formula	symmetry	system	method	remark	result	experiment
ordered W<sub>0.5</sub>Mo<sub>0.5</sub>Se<sub>2</sub>	P-3m1	-	rev-vdW-DF2	-	density 8.004 g cm⁻³; average nearest-neighbor distance 2.540 Å; unit cell dimension a 3.302 Å; c lattice constant 26.18 Å; average distance from the Se site to its 3 nearest neighbors 2.540 Å	-
Ga<sub>2</sub>MgS<sub>4</sub>	Cccm	-	PBEsol	-	density 3.491 g cm⁻³; average nearest-neighbor distance 2.366 Å; unit cell dimension a 6.000 Å; lattice parameter b 9.670 Å; c lattice constant 9.577 Å; average distance from the Mg site to its 8 nearest neighbors 2.863 Å	-
Pb<sub>4</sub>SnSeTe<sub>4</sub>	R3m	-	PBEsol	-	density 8.002 g cm⁻³; average nearest-neighbor distance 3.149 Å; unit cell dimension a 4.485 Å; c lattice constant 54.93 Å; average distance from the Pb site to its 6 nearest neighbors 3.179 Å	-
Al<sub>4</sub>Ga<sub>3</sub>ScN<sub>8</sub>	Pm	-	PBEsol	-	density 4.374 g cm⁻³; average nearest-neighbor distance 1.913 Å; unit cell dimension a 5.524 Å; lattice parameter b 3.185 Å; c lattice constant 10.23 Å; angle between the a and c axes of the conventional cell 90.26 deg	-
MnCd<sub>2</sub>O<sub>4</sub>	Fmmm	-	PBEsol	-	density 7.254 g cm⁻³; average nearest-neighbor distance 1.966 Å; unit cell dimension a 5.142 Å; lattice parameter b 5.144 Å; c lattice constant 11.90 Å; average distance from the Cd site to its 9 nearest neighbors 2.525 Å	-
Mg	I4/mmm	-	PBEsol	-	density 1.803 g cm⁻³; average nearest-neighbor distance 3.081 Å; average distance from the Mg site to its 8 nearest neighbors 3.081 Å	Mg (P63/mmc): density = 1.74 g/cm³ (cast)
Os<sub>2</sub>RbO<sub>6</sub> beta-pyrochlore	-	(001)-plane biaxial strain: -0.75%	PBEsol	-	density 7.210 g cm⁻³; average nearest-neighbor distance 2.041 Å; minimum first-shell coordination distance d<sub>min</sub> of O 1.903 Å; longest O–neighbour distance in the first coordination sphere 1.911 Å; out-of-plane strain normal to (001) 0.613 %	-
ordered GaP<sub>0.6</sub>As<sub>0.4</sub>	I-4m2	-	PBEsol	-	density 4.659 g cm⁻³; average nearest-neighbor distance 2.381 Å; unit cell dimension a 3.910 Å; c lattice constant 27.58 Å; average distance from the Ga site to its 4 nearest neighbors 2.393 Å	-
AuCs<sub>3</sub>Te	P6<sub>3</sub>/mmc	-	r2SCAN	-	density 3.778 g cm⁻³; average nearest-neighbor distance 3.730 Å; unit cell dimension a 8.569 Å; c lattice constant 9.998 Å; average distance from the Te site to its 6 nearest neighbors 3.591 Å	-
PtBiTe	P213	+0.5% biaxial strain in the (001) plane	PBE	-	density 11.33 g cm⁻³; average nearest-neighbor distance 2.788 Å; minimum first-shell coordination distance d<sub>min</sub> of Bi 2.826 Å; longest Bi–neighbour distance in the first coordination sphere 3.024 Å; out-of-plane strain normal to (001) -0.429 %	unstrained PtBiTe (maslovite, Pa-3): density = 11.81 g/cm³ (calculated from X-ray cell)
TiS<sub>2</sub>	P-3m1	-	PBE+D3(BJ)	-	density 3.459 g cm⁻³; average nearest-neighbor distance 2.408 Å; unit cell dimension a 3.356 Å; c lattice constant 5.513 Å; average distance from the Ti site to its 6 nearest neighbors 2.408 Å	density = 3.28 g/cm³, a = 3.405, c = 5.699 Å (1T)
ZrCo3Si4	Pmm2	-	PBE	-	density 6.079 g cm⁻³; average nearest-neighbor distance 2.383 Å; unit cell dimension a 3.827 Å; lattice parameter b 5.731 Å; c lattice constant 4.737 Å; mean first-shell distance at the Co site 2.632 Å	-
RuWO<sub>4</sub>	P-6m2	-	PBE+D3(BJ)	-	density 8.292 g cm⁻³; average nearest-neighbor distance 2.045 Å; unit cell dimension a 2.860 Å; c lattice constant 9.865 Å; average distance from the Ru site to its 6 nearest neighbors 2.030 Å	-
Al<sub>4</sub>MoTi	P2/c	-	r2SCAN	-	density 4.489 g cm⁻³; average nearest-neighbor distance 2.711 Å; unit cell dimension a 5.342 Å; lattice parameter b 5.065 Å; c lattice constant 6.914 Å; angle between the a and c axes of the conventional cell 95.42 deg	-
InScO<sub>3</sub>	Cm	-	PBEsol	-	density 5.489 g cm⁻³; average nearest-neighbor distance 2.056 Å; unit cell dimension a 12.04 Å; lattice parameter b 3.217 Å; c lattice constant 6.788 Å; angle between the a and c axes of the conventional cell 106.9 deg	-
Ti<sub>3</sub>NbSi<sub>4</sub>	Pm	-	PBE	-	density 4.811 g cm⁻³; average nearest-neighbor distance 2.494 Å; unit cell dimension a 5.027 Å; lattice parameter b 3.667 Å; c lattice constant 6.531 Å; angle between the a and c axes of the conventional cell 90.05 deg	-
SiN2O7	P63/m	-	PBEsol	-	density 2.868 g cm⁻³; average nearest-neighbor distance 1.404 Å; unit cell dimension a 4.314 Å; c lattice constant 12.08 Å; average distance from the N site to its 4 nearest neighbors 1.411 Å	-
NbZr<sub>2</sub>TiSi<sub>8</sub>	Pmm2	-	r2SCAN	-	density 4.854 g cm⁻³; average nearest-neighbor distance 2.538 Å; unit cell dimension a 3.605 Å; lattice parameter b 3.628 Å; c lattice constant 14.33 Å; average distance from the Zr site to its 10 nearest neighbors 2.794 Å	-
Zn2HgS2Se	P3m1	-	PBEsol	-	density 5.921 g cm⁻³; average nearest-neighbor distance 2.387 Å; unit cell dimension a 3.938 Å; c lattice constant 9.909 Å; average distance from the Zn site to its 4 nearest neighbors 2.377 Å	-
AlSc<sub>5</sub>In<sub>2</sub>N<sub>8</sub>	P3m1	-	PBE	-	density 4.288 g cm⁻³; average nearest-neighbor distance 2.083 Å; unit cell dimension a 3.523 Å; c lattice constant 21.38 Å; average distance from the Sc site to its 4 nearest neighbors 2.104 Å	-
L12 AgCu<sub>3</sub>	-	(001)-plane biaxial strain: -1%	r2SCAN	-	density 9.627 g cm⁻³; average nearest-neighbor distance 2.611 Å; minimum first-shell coordination distance d<sub>min</sub> of Cu 2.611 Å; longest Cu–neighbour distance in the first coordination sphere 2.641 Å; out-of-plane strain normal to (001) 1.248 %	-
La<sub>2</sub>Tl<sub>2</sub>Sb<sub>2</sub>O	Imm2	-	PBE	-	density 7.697 g cm⁻³; average nearest-neighbor distance 2.735 Å; unit cell dimension a 4.679 Å; lattice parameter b 4.972 Å; c lattice constant 17.55 Å; mean first-shell distance at the Tl site 3.443 Å	-
NiB	Pnma	-	r2SCAN	-	density 7.283 g cm⁻³; average nearest-neighbor distance 1.946 Å; unit cell dimension a 5.451 Å; lattice parameter b 2.958 Å; c lattice constant 3.931 Å; average distance from the Ni site to its 7 nearest neighbors 2.141 Å	NiB (CrB type, Cmcm): density = 7.13 g/cm³
InGa2AlP4	R3m	-	PBE	-	density 3.786 g cm⁻³; average nearest-neighbor distance 2.402 Å; unit cell dimension a 3.971 Å; c lattice constant 39.03 Å; average distance from the P site to its 4 nearest neighbors 2.436 Å	-
TlZnFeCr	P4mm	-	PBE	not the ground state	density 9.743 g cm⁻³; average nearest-neighbor distance 2.675 Å; unit cell dimension a 3.260 Å; average distance from the Tl site to its 14 nearest neighbors 3.005 Å	-
NbLaBa<sub>2</sub>O<sub>6</sub>	P4/mmm	-	PBEsol	-	density 6.102 g cm⁻³; average nearest-neighbor distance 2.265 Å; unit cell dimension a 4.340 Å; c lattice constant 8.704 Å; average distance from the La site to its 6 nearest neighbors 2.264 Å	-
HfScN<sub>2</sub>F	P-6m2	-	PBE	-	density 6.711 g cm⁻³; average nearest-neighbor distance 2.086 Å; unit cell dimension a 3.423 Å; c lattice constant 6.595 Å; average distance from the Sc site to its 5 nearest neighbors 2.017 Å	-
CuCl<sub>2</sub>	P2<sub>1</sub>/c	-	PBE	-	density 3.522 g cm⁻³; average nearest-neighbor distance 2.288 Å; lattice parameter b 5.544 Å; c lattice constant 6.258 Å; angle between the a and c axes of the conventional cell 117.2 deg; average distance from the Cl site to its 2 nearest neighbors 2.301 Å	CuCl2 (C2/m): density = 3.386 g/cm³ (anhydrous)
AlSc<sub>2</sub>InN<sub>4</sub>	P3m1	-	PBE	-	density 4.284 g cm⁻³; average nearest-neighbor distance 2.038 Å; unit cell dimension a 3.446 Å; c lattice constant 10.85 Å; average distance from the Sc site to its 4 nearest neighbors 2.094 Å	-
ordered MgS<sub>0.6</sub>Se<sub>0.4</sub>	R3m	-	PBEsol	-	density 2.604 g cm⁻³; average nearest-neighbor distance 2.471 Å; unit cell dimension a 4.079 Å; c lattice constant 49.87 Å; average distance from the Mg site to its 4 nearest neighbors 2.497 Å	-
WSi2	P6/mmm	-	PBE	-	density 9.397 g cm⁻³; average nearest-neighbor distance 2.537 Å; unit cell dimension a 4.360 Å; c lattice constant 2.577 Å; minimum distance from W to any other atom 2.577 Å	WSi2 (tetragonal, I4/mmm): density = 9.87 g/cm³ (theoretical density)
L11 CuNi	-	-	PBEsol	-	density 9.371 g cm⁻³; average nearest-neighbor distance 2.476 Å; unit cell dimension a 2.476 Å; c lattice constant 12.24 Å; average distance from the Ni site to its 12 nearest neighbors 2.483 Å	-